Simulation summary

When single Ta adatom on a free-standing pristine 1T-HfS2 monolayer (at its adsorption site) is calculated with r2SCAN+rVV10, the net Bader charge of Ta is 1.13 e, the local magnetic moment on the Ta atom from Hirshfeld partitioning is 0.41 μ_B, the total magnetization is 1 μ_B, the shortest Ta–S distance d_min is 2.33 angstrom and the shortest Ta–Hf distance d_min is 2.96 angstrom.
We ran r2SCAN meta-GGA on Ta migration by the vacancy mechanism in Mo2N [I41/amd] (on Mo's site, paired with a vacancy of Mo) and found that its Bader charge on Ta at the saddle point is 1.37 e, its magnetic moment of Ta at the transition state is 0.01 μ_B, its relaxation volume ΔV_rel at the transition state is 3.0 Å3 and its minimum Ta-N distance at the transition state is 2.11 angstrom.
When a Ta atom (bonded to 6 N at 2.20 to 2.28 Å; 4.4 Å into the electrode from the electrode's outer plane) in a stack of TaN(001)/a-HfO2/TaN(001) stack with 4.8 extra O atoms per nm² is calculated with r2SCAN meta-GGA (remark: one small model of the interface; the stack has a lower, rebuilt form), the Ta Bader charge (ground state) is 1.80 e.
When a Ta atom (bonded to 5 Cl, and to 3 O of the surface) of intact adsorbed TaCl5 on bare α-Al2O3(0001) (coverage 0.73 per nm²) is calculated with r2SCAN on r2SCAN+rVV10 geometries, the Ta Bader charge (ground state) is 2.63 e.
When a surface Ta atom (bonded to 10 Ta, and to Cl of the adsorbate; level with the adsorbate-free surface's top heavy atom; one of 2 alike) beside reacted HCl (split into Cl (on Ta) and H (on Ta)) on clean Ta(110) (surface coverage 0.81 nm⁻²) is calculated with r2SCAN on r2SCAN+rVV10 geometries (remark: other products may be lower), the Ta Bader charge (ground state) is 0.07 e and the Bader charge on core-ionised Ta, counting the hole's positive charge is -0.61 e.
When a Ta atom (bonded to 5 C at 2.16 to 2.29 Å and 1 Hf at 3.08 Å; in the electrode's outer plane) in a stack of monoclinic HfO2(001) sandwiched between TaC(001) electrodes is calculated with r2SCAN meta-GGA (remark: one small model of the interface), the Ta Bader charge (ground state) is 1.66 e.
When TaAl3 [I4/mmm] (D022 structure) is calculated with r2SCAN meta-GGA, the Bader charge of Ta (on the site beside 12 Al) is -1.48 e and the Bader charge of Al (on the site beside 4 Ta and 8 Al) is 0.59 e.
When one Ta atom on free-standing monolayer 1T-HfSe2 with one Se vacancy in the upper face (where it lands from above) is calculated with r2SCAN+rVV10, the net Bader charge of Ta is 0.30 e, the local magnetic moment on the Ta atom from Hirshfeld partitioning is 0.58 μ_B, the total magnetization is 1 μ_B, the shortest Ta–Se distance d_min is 2.54 angstrom and the shortest Ta–Hf distance d_min is 2.81 angstrom.
When a surface Ta atom (bonded to 6 N; 1.2 Å below the surface's top heavy atom; one of 12 alike) of θ-TaN(0001), with a full layer of NH in the places of the next N is calculated with r2SCAN on r2SCAN+rVV10 geometries (remark: an idealized termination), the Ta Bader charge (ground state) is 1.82 e and the Bader charge on core-ionised Ta, counting the hole's positive charge is 1.29 e.
We ran r2SCAN meta-GGA on interstitially incorporated Ta in amorphous Ta75Si25 (initially placed in the largest voids and relaxed, averaged over sites) (remark: a learned potential made the glass) and found that its QTAIM charge of Ta at the saddle point of the hop with the smallest migration barrier is 0.09 e, its volume assigned to tantalum by Bader partitioning at the transition state of the lowest-activation-energy hop is 17.6 Å3, its Ta magnetic moment at the saddle point of the easiest hop is 0.0 μ_B and its dNN(Ta) at the saddle point of the lowest-barrier hop is 2.57 angstrom.
When Ta substituting for Ti at the (001) stacking fault in titanium disilicide (TiSi2) [Fddd] (displacement vector 1/4[110], lattice parameters b < a < c) is calculated with r2SCAN meta-GGA, the Bader charge on Ta at the site closest to the fault plane is 0.88 e, the dNN(Ta), site closest to fault plane is 2.585 angstrom, the Bader charge of Ta far from the fault is 0.88 e, the nearest-neighbor distance of Ta far from the fault is 2.581 angstrom and the ΔV_rel at a site remote from the fault plane is 1.0 Å3.
We ran r2SCAN meta-GGA on Ta solute atom at an Nb lattice site, coherent TB on (112), in columbium (Nb) [Im-3m] (with an in-plane translation away from the ideal structure) and found that its Bader charge on Ta at the site closest to the fault plane is -0.19 e, its dNN(Ta), site closest to fault plane is 2.812 angstrom, its Bader charge of Ta far from the fault is -0.20 e, its nearest-neighbor distance of Ta far from the fault is 2.867 angstrom and its ΔV_rel at a site remote from the fault plane is 0.0 Å3.
When lone tantalum atom on a free-standing one-layer 1T-PtS2 membrane with one missing S atom in the top face (binding site reached from above the sheet) is calculated with r2SCAN+rVV10, the net Bader charge of Ta is 2.00 e, the local magnetic moment on the Ta atom from Hirshfeld partitioning is 0.06 μ_B, the total magnetization is 1 μ_B, the shortest Ta–Pt distance d_min is 2.38 angstrom and the shortest Ta–S distance d_min is 2.43 angstrom.